Calculated properties

crystal & symmetry & system & functional & remark & result \\
\hline
the gas-phase ion-pair formation e⁻ + RuOF3 → RuOF2⁺ + F⁻ + e⁻ & - & - & ωB97M-V//ωB97X-D3(BJ) & not checked against measurements; a ground state's spin is unsure & thermodynamic threshold (T = 0 K) 10.46 eV \\
C & Fd-3m, no. 227 & cleavage along the (100) plane, cut between atomic planes 0.89 Å apart, reconstructed in a cell of 2.52 × 5.03 Å & r2SCAN+rVV10 on r2SCAN geometries & not checked against measurements & Griffith work of fracture after relaxation (both fracture surfaces together, lowest-energy structure identified by r2SCAN) 11.13 J/m² \\
gas-phase reaction ScCl3 → ScCl2 + Cl & - & - & rev-vdW-DF2//PBE0-D3(BJ) & not checked against measurements & enthalpy of reaction at 298 K 494.5 kJ mol⁻¹ \\
bond scission in SiI2* yielding SiI* + I* on TiSi2(111) (Strukturbericht C54, Si-terminated, 17.6 preadsorbed Si* per nm²) & - & 1.36 nm² cell & r2SCAN+rVV10//rev-vdW-DF2 & the same calculation in rev-vdW-DF2 missed its lab check on clean surfaces' barriers; the layer has a lower arrangement that the search missed; the surface itself rearranges; the layer rearranges into a lower form than its reference; the search may have missed a lower arrangement of the layer & Ea,app (from the gas-phase reactant) -2.74 eV \\